Simulation summary

surface reaction MoO2Br2_ads → MoOBr2_ads + O_ads on Mo(321) with 10.8 × 10¹⁴ cm⁻² of preadsorbed O, 1.11 nm² cell by harmonic transition-state theory on r2SCAN+rVV10//rev-vdW-DF2 (remark: the same calculation in rev-vdW-DF2 missed its lab check on clean surfaces' barriers; the layer rearranges into a higher form than its reference, and a lower one may exist; the barrier may be too high, as the path starts above the reactants' lowest state; the saddle has no imaginary mode on a rigid slab; the surface itself rearranges; may be too fast, as any rise to the separated fragments isn't counted) => lg(k_fwd/s⁻¹) at 200 °C -0.3, lg(k_fwd/s⁻¹) at 300 °C 1.9, lg(k_fwd/s⁻¹) at 400 °C 3.5
ligand-exchange equilibrium [Ge(OH)4] + C4H6O5 ⇌ [Ge(C4H5O5)(OH)3] + H2O in water, ligand, in any protonation state: L-malate by ωB97M-V/SMD//B3LYP-D4 with no outer waters (remark: not checked against measurements, and ωB97M-V/SMD's mean absolute error on binding constants is 9.3 log units) => decadic logarithm of Keq at 25 °C -2.7, ΔrG⦵(25 °C) 15.5 kJ/mol
Hf(NH)I4(a) → HfI4(a) + NH(a), HfN(100), Hf/N termination by harmonic transition-state theory on RPBE//rev-vdW-DF2 (remark: the saddle has no imaginary mode on a rigid slab) => lg(k_fwd/s⁻¹) at 200 °C -9.8, lg(k_fwd/s⁻¹) at 300 °C -6.0, lg(k_fwd/s⁻¹) at 400 °C -3.3, log₁₀(k_−1/s⁻¹), reverse step, per site with θ = 1 for each reacting adsorbate, T = 300 °C 1.6
baddeleyite-type hafnium(IV) oxide, La(Hf)-H(i) complex, in its lowest form at each charge by HSE06 (remark: not checked against measurements) => Fermi level above EV at which the stable charge state changes between 0 and -2, for a hydrostatic volume change of -1.5% 4.224 eV, Fermi level above EV at which the stable charge state changes between 0 and -2, for a hydrostatic volume change of +1.5% 4.205 eV, (0/-2) charge transition level above the VBM at +2% biaxial strain in the (001) plane 4.233 eV, ε(0/-2) − E_VBM under [100] uniaxial stress at -1% strain 4.218 eV, ε(0/-2) − E_VBM under [100] uniaxial stress at +1% strain 4.185 eV
a-InGaZnO4 at a low density of 4.75 g/cm³, In atom (bonded to 5 O; 3.94 Å from the defect) at an O vacancy holding one H (charge -1; as H on metal; the missing O was bonded to 2 In, 1 Ga and 1 Zn; nearest metals In at 1.7 Å, Ga at 2.0 Å, In at 2.4 Å, Zn at 2.7 Å and Zn at 3.4 Å) by r2SCAN (remark: such values missed their lab check, which had only other elements; a learned potential made the glass; it may ionize in a larger cell; metals trap two of the electrons, and in HSE06 such forms are almost never as stable as charge +1) => nuclear quadrupole interaction constant C_Q(¹¹⁵In) -200 MHz, quadrupolar asymmetry 0.13
amorphous InGaZnO_x (In/Ga/Zn molar ratio 1/1/2), Zn atom (neighbours O at 1.94, 2.01, 2.04 and 2.07 Å; nearest metal Zn at 2.89 Å; 5.28 Å from the defect) at an O vacancy (charge +1; the missing O was bonded to 2 Ga and 1 Zn; nearest metals Ga at 1.9 Å, Zn at 2.3 Å, Ga at 2.4 Å, Zn at 3.1 Å and Ga at 3.5 Å) by LAK on r2SCAN geometries (remark: not checked against measurements; a learned potential made the glass; the isotropic part lacks core polarization; this form is never the stable one in HSE06) => a_iso(⁶⁷Zn) 24.5 MHz, smallest-magnitude principal value of the ⁶⁷Zn hyperfine tensor 23.3 MHz, ⁶⁷Zn hyperfine tensor eigenvalue of second-largest magnitude 23.9 MHz, largest-magnitude principal component of the zinc-67 hyperfine interaction 26.2 MHz
gallium monophosphide, Va(Ga)-H(i) complex, charge -1, spin 1/2, about Cs symmetry, nucleus: H with 1 P at 1.42 Å, part of the defect, 2.98 Å from the atom with the most spin by HSE06 => ¹H Fermi contact coupling 0.95 MHz, ¹H dipolar hyperfine coupling T (A∥ = a_iso + 2T) 2.49 MHz, spin density integrated over the atom's Voronoi cell 0.020 electrons
low quartz (silicon(IV) oxide), C(Si)-Zr(Si) complex, charge -1, spin 1/2, about C1 symmetry, nucleus: Si with 4 O at 1.61 to 1.63 Å, 2.57 Å from the atom with the most spin by PBEsol on HSE06 geometries (remark: a lower, rearranged state exists) => spin density integrated over the atom's Voronoi cell 0.003 electrons